{"compound": "Zr2SnS6", "space_group": "P-3m1", "method": "DFT (LDA)", "calculated smallest direct gap [eV]": 1.547}
{"compound": "reidite (ZrSiO4)", "space_group": "I41/a", "system": "at 8 GPa", "method": "DFT (r2SCAN)", "calculated smallest direct gap [eV]": 4.922}